| Formula | Space group | System | Method | Remark | Volume [Å³/atom] |
|---|---|---|---|---|---|
| IrY6O12 | R-3 | - | DFT (r2SCAN) | - | 13.5 |
| Sr2AgCd | P21/m | - | DFT (r2SCAN) | - | 33.8 |
| Mn6CN2 | P-31m | at 10 GPa | hybrid DFT (HSE06) | doubtful | 10.6 |
| GeBi6Te10 | R-3m | - | GFN1-xTB (tight binding) | - | 29.3 |
| Fe5Mn2Ti | I4/mmm | at 2.5 GPa | MACE-MPA-0 (machine-learned potential) | - | 11.3 |
| Hf2Ga2O7 | C2/m | - | DFT (r2SCAN) | - | 12.4 |
| La2STeH2 | P-3m1 | +1% uniaxial strain along [1-100] | DFT (r2SCAN) | - | 20.6 |
| In3GaP4 | Amm2 | - | DFT (PBEsol) | - | 24.0 |
| Pd8Pt2Mn | C2/m | without spin polarization | DFT (PBEsol) | - | 14.3 |
| ZnN6 | C2 | at 2 GPa | DFT (r2SCAN) | - | 12.9 |
| FeV3Sc2 | P63/mmc | - | hybrid DFT (HSE06) | - | 15.6 |
| In3N2As | I-4m2 | - | DFT (r2SCAN) | - | 19.2 |